A Mg dopant on a Zn site (site 1 of 2) in Cd2Zn3O5 (cadmium zinc oxide) (space group R-3m, No. 166) (1 in 12) was studied in r2SCAN meta-GGA, where its substitution energy equals -2.84 eV.

A Ge dopant on an As site (site 1 of 2) in In8N3As5 (space group I-4m2, No. 119) (1 in 10) was studied in PET-OMAD-S (machine-learned potential), where its substitution energy equals 0.99 eV.

Within rVV10, a Br dopant on a Se site in MoTaS3Se (space group R3m, No. 160) (1 in 4) is found to have a substitution energy of 0.28 eV.

A Pb dopant on an Al site in V3Al2C (vanadium aluminum carbide) (space group P4_132, No. 213) (1 in 8) was studied in PET-MAD-S 1.6 (machine-learned potential), where its substitution energy equals 2.70 eV.

In substituting for Pd (6-fold site) in Pd7ZnAs2Te2 (space group C2/m) (1 in 28) was studied in DFT (PBEsol), where its substitution energy equals 0.59 eV.

Within DFT-LDA, a Cl dopant on a B site (site 2 of 2) in beta-molybdenum diboride (space group R-3m, No. 166) (1 in 16) (remark: doubtful: it includes the strain energy of another functional's geometry) is found to have a substitution energy of 8.96 eV.

A Sn dopant on an In site in intermetallic CaAu2In (space group P6_3/mmc, No. 194) (1 in 8) was studied in HSE06 hybrid DFT (remark: doubtful), where its substitution energy equals 0.15 eV.

An In dopant on a Sr site (8-fold site) in strontium orthogermanate (space group P2_1/c, No. 14) (1 in 8) was studied in HSE06 hybrid DFT, where its substitution energy equals 5.46 eV.

Within HSE06 hybrid DFT, Te substituting for Be in orthorhombic BeSiN2 (space group Pna21) (1 in 8) is found to have a substitution energy of 11.08 eV.

Within DFT-LDA, N substituting for P in Sc6P2Te3S (space group P-1) (1 in 6) (remark: doubtful: it includes the strain energy of another functional's geometry) is found to have a substitution energy of -0.22 eV.

Within r2SCAN meta-GGA, a P dopant on a Se site (next to 3 Cd and 1 Hg) in HgCd3Se2Te2 (space group Pm, No. 6) (1 in 8) is found to have a substitution energy of 1.85 eV.

Within r2SCAN meta-GGA, a Gd dopant on a vanadium site in monoclinic lanthanum vanadate (1 in 4) (remark: doubtful: it includes the strain energy of another functional's geometry) is found to have a substitution energy of 3.93 eV.

Sc substituting for V in α-V2O5 (space group Pmmn) (1 in 8) was studied in r2SCAN meta-GGA (remark: doubtful), where its substitution energy equals 1.43 eV.

A vanadium dopant on a Ti site in Ti4N5 (titanium nitride) (space group I4/m, No. 87) (1 in 16) was studied in r2SCAN meta-GGA, where its substitution energy equals 1.45 eV.

Within HSE06 hybrid DFT, a Hg dopant on an Al site in intermetallic MgZnGaAl2 (space group I4mm, No. 107) (1 in 10) is found to have a substitution energy of 0.32 eV.

A Fe dopant on a Ni site in Sr2NiCuSb2 (strontium nickel copper antimonide) (space group P-6m2, No. 187) (1 in 4) was studied in DFT (PBEsol) (remark: doubtful), where its substitution energy equals 1.17 eV.

Within AM05, Ni substituting for Rh (next to 8 Rh and 4 V) in VRh6Ga (space group P4/mmm) (1 in 24) (remark: doubtful: it includes the strain energy of another functional's geometry) is found to have a substitution energy of 0.10 eV.

A Sn dopant on an As site (next to 4 In) in GaIn6P4As3 (space group Cm, No. 8) (1 in 9) was studied in DFT-LDA (remark: doubtful: it includes the strain energy of another functional's geometry), where its substitution energy equals 1.38 eV.

Within DFT (PBEsol), Bi substituting for Te (next to 1 Ti and 2 Zr) in a sheet of Zr3TiTe8 (1 in 24) (remark: doubtful) is found to have a substitution energy of 1.40 eV.

A Cl dopant on a S site in Ge6SSeTe4 (space group P3m1, No. 156) (1 in 4) was studied in TM (remark: doubtful: it includes the strain energy of another functional's geometry), where its substitution energy equals 0.05 eV.

Within r2SCAN meta-GGA, an Al dopant on a Ga site in Ga2Ti2O7 (gallium titanium oxide) (space group P2_1/c, No. 14) (1 in 8) (remark: doubtful: the cell isn't fully relaxed) is found to have a substitution energy of -2.95 eV.

Within r2SCAN+SOC, a Zn dopant on an Al site (site 1 of 7) in intermetallic MoAl4 (space group Cm, No. 8) (1 in 24) (remark: doubtful: it includes the strain energy of another functional's geometry) is found to have a substitution energy of 0.98 eV.

Within vdW-DF2, Ge substituting for C in RbCuC2 (space group P42/mmc) (1 in 16) (remark: doubtful: it includes the strain energy of another functional's geometry) is found to have a substitution energy of 2.54 eV.

A vanadium dopant on a Cr site in cubic Laves phase Cr2Ti (1 in 16) was studied in PET-OMat-S (machine-learned potential), where its substitution energy equals 0.14 eV.